DFT results

Q: What does r2SCAN+U shifted to the HSE06 gap give for Cs2RbCrOF5 (Fmm2, no. 42)?
A: The refractive index n along [100] at λ = 589 nm is 1.57, the RI at 589 nm (along b) is 1.56 and the nc(589 nm) is 1.70.

Task: estimate the r2SCAN+rVV10 shifted to the HSE06 gap result for Th(NO3)2(OH)2·2H2O (C2/c, no. 15).
Answer: refractive index approximately perpendicular to (001) at a wavelength of 589 nm 1.60, RI at 589 nm (along b) 1.77 and refractive index at 589 nm for light polarized at 4° to a 1.79

Q: What does r2SCAN shifted to the HSE06 gap give for LaH2At (Pmmn)?
A: The refractive index n along [100] at λ = 589 nm is 2.81, the RI at 589 nm (along b) is 2.83 and the nc(589 nm) is 2.95.

Task: estimate the r2SCAN shifted to the HSE06 gap + SOC result for Bi2GaAlO6 (P21/c, no. 14).
Answer: RI at 589 nm (along b) 2.60, refractive index at 589 nm for light polarized at 16° to a 2.66 and refractive index n for 589 nm light polarised at 51° to the c axis 2.66

Q: What does r2SCAN shifted to the HSE06 gap give for Ba2BiNpO6 (C2/m)?
A: The refractive index at 589 nm for light polarized at 20° to a is 2.21, the RI at 589 nm (along b) is 2.24 and the refractive index n for 589 nm light polarised at 15° to the c axis is 2.25.

Q: What does r2SCAN+U+rVV10 shifted to the HSE06 gap give for NaCo2(SO3)2(OH)·H2O (P-1, no. 2)?
A: The real part of the refractive index at 589 nm with the electric field 46° off the b axis is 1.66, the refractive index n for 589 nm light polarised at 39° to the c axis is 1.75 and the refractive index at 589 nm for light polarized at 14° to a is 1.77.

Task: estimate the r2SCAN shifted to the HSE06 gap result for Cs2RbAu3 (P4/mmm, no. 123).
Answer: n⊥c (λ = 589 nm) 3.08 and nc(589 nm) 3.17

Task: estimate the r2SCAN shifted to the HSE06 gap result for TbCu(SO4)(OH)3 (Pnma, no. 62).
Answer: refractive index n along [100] at λ = 589 nm 1.63, RI at 589 nm (along b) 1.66 and nc(589 nm) 1.67

Task: estimate the r2SCAN+rVV10 shifted to the HSE06 gap result for Cs2HgI4 (P21/m).
Answer: refractive index n for 589 nm light polarised at 24° to the c axis 2.03, refractive index at 589 nm for light polarized at 45° to a 2.05 and RI at 589 nm (along b) 2.11

Task: estimate the r2SCAN+rVV10 shifted to the HSE06 gap result for Rb2ScInTe4 (I-42m, no. 121).
Answer: n⊥c (λ = 589 nm) 2.59 and nc(589 nm) 2.94

Q: What does r2SCAN+rVV10 shifted to the HSE06 gap give for TbErI6 (C2, no. 5)?
A: The n(589 nm, E ⊥ ab) is 2.15, the refractive index n along [100] at λ = 589 nm is 2.20 and the RI at 589 nm (along b) is 2.20.

Q: What does r2SCAN shifted to the HSE06 gap + SOC give for FePtSb6 (C2/m, no. 12)?
A: The RI at 589 nm (along b) is 5.72, the refractive index n for 589 nm light polarised at 15° to the c axis is 5.92 and the refractive index at 589 nm for light polarized at 30° to a is 5.97.

Q: What does r2SCAN+rVV10 shifted to the HSE06 gap give for Ba2Ca2BiAsO (I4mm, no. 107)?
A: The n⊥c (λ = 589 nm) is 3.11 and the nc(589 nm) is 3.18.

Q: What does r2SCAN+rVV10 shifted to the HSE06 gap give for Cu2Ga2Te3Se (C2)?
A: The refractive index n for 589 nm light polarised at 47° to the c axis is 3.74, the RI at 589 nm (along b) is 3.80 and the refractive index at 589 nm for light polarized at 21° to a is 3.91.

Q: What does r2SCAN+rVV10 shifted to the HSE06 gap give for Cs2RbTaPo4 (I-42m, no. 121)?
A: The n⊥c (λ = 589 nm) is 2.90 and the nc(589 nm) is 2.94.

Q: What does r2SCAN+rVV10 shifted to the HSE06 gap give for K2Cu2PaTe4 (C2/m, no. 12)?
A: The n(589 nm, E ⊥ ab) is 2.80, the real part of the refractive index at 589 nm with the electric field 3° off the b axis is 3.17 and the refractive index at 589 nm for light polarized at 3° to a is 3.45.

Task: estimate the r2SCAN+rVV10 shifted to the HSE06 gap result for CsRbK2OBr2 (I4mm, no. 107).
Answer: n⊥c (λ = 589 nm) 1.66 and nc(589 nm) 1.77

Task: estimate the r2SCAN shifted to the HSE06 gap result for Ca2N2At (C2/c, no. 15).
Answer: RI at 589 nm (along b) 2.30, refractive index n for 589 nm light polarised at 16° to the c axis 2.15 and refractive index at 589 nm for light polarized at 27° to a 2.30

Task: estimate the r2SCAN+rVV10 shifted to the HSE06 gap result for Ag2NpSe3 (P31m, no. 157).
Answer: n⊥c (λ = 589 nm) 3.51 and nc(589 nm) 3.10

Task: estimate the r2SCAN+rVV10 shifted to the HSE06 gap result for C10H8Ag3ClN2O4S2 (C2/c, no. 15).
Answer: nc(589 nm) 1.81, refractive index at 589 nm normal to the bc plane 2.12 and RI at 589 nm (along b) 2.20

Q: What does r2SCAN shifted to the HSE06 gap give for LiP (P212121)?
A: The refractive index n along [100] at λ = 589 nm is 3.72, the RI at 589 nm (along b) is 3.52 and the nc(589 nm) is 3.42.

Q: What does r2SCAN+U+rVV10 shifted to the HSE06 gap give for AgCrBr4 (P2/m, no. 10)?
A: The refractive index at 589 nm for light polarized at 24° to a is 2.70, the refractive index n for 589 nm light polarised at 25° to the c axis is 2.34 and the RI at 589 nm (along b) is 2.63.

Q: What does r2SCAN shifted to the HSE06 gap give for Os2As3P (Pm, no. 6)?
A: The RI at 589 nm (along b) is 4.29, the refractive index approximately perpendicular to (001) at a wavelength of 589 nm is 4.76 and the refractive index at 589 nm for light polarized at 6° to a is 4.75.

Q: What does r2SCAN shifted to the HSE06 gap give for Na4TlF5 (C2/m, no. 12)?
A: The refractive index at 589 nm for light polarized at 21° to a is 1.58, the refractive index n for 589 nm light polarised at 49° to the c axis is 1.59 and the RI at 589 nm (along b) is 1.76.

Task: estimate the r2SCAN shifted to the HSE06 gap result for Si (P2221).
Answer: refractive index n along [100] at λ = 589 nm 3.97, RI at 589 nm (along b) 4.10 and nc(589 nm) 4.02
Experimentally, Si (Fd-3m) has a refractive index of 3.42 (at 4000 nm). Experimentally, Si (diamond, Fd-3m) has a refractive index of 3.44 (at 2500 nm).

Task: estimate the r2SCAN shifted to the HSE06 gap result for Ag2CuF4 (Cmmm).
Answer: refractive index n along [100] at λ = 589 nm 1.63, RI at 589 nm (along b) 1.65 and nc(589 nm) 1.67

Q: What does r2SCAN shifted to the HSE06 gap give for BaYF5 (P4/mmm, no. 123)?
A: The n⊥c (λ = 589 nm) is 1.59 and the nc(589 nm) is 1.57.

Q: What does r2SCAN shifted to the HSE06 gap give for MoSb2O6 (P-1, no. 2)?
A: The real part of the refractive index at 589 nm with the electric field 39° off the b axis is 2.39, the refractive index at 589 nm for light polarized at 33° to a is 2.45 and the refractive index n for 589 nm light polarised at 41° to the c axis is 2.68.

Q: What does r2SCAN shifted to the HSE06 gap give for Sr3ZnIrO6 (C2/c, no. 15)?
A: The refractive index at 589 nm for light polarized at 42° to a is 1.20, the RI at 589 nm (along b) is 1.48 and the refractive index n for 589 nm light polarised at 39° to the c axis is 1.46.

Q: What does r2SCAN+rVV10 shifted to the HSE06 gap give for SiTeS (P21/c)?
A: The refractive index at 589 nm nearly parallel to a* is 2.48, the RI at 589 nm (along b) is 2.65 and the refractive index n for 589 nm light polarised at 10° to the c axis is 2.84.

Task: estimate the r2SCAN shifted to the HSE06 gap result for Ga2AsS4 (P4/nnc, no. 126).
Answer: n⊥c (λ = 589 nm) 3.07 and nc(589 nm) 2.71

Task: estimate the r2SCAN+rVV10 shifted to the HSE06 gap result for Ag5AsSe4 (P1).
Answer: refractive index at 589 nm for light polarized at 26° to a 3.77, refractive index n for 589 nm light polarised at 15° to the c axis 4.09 and real part of the refractive index at 589 nm with the electric field 30° off the b axis 4.25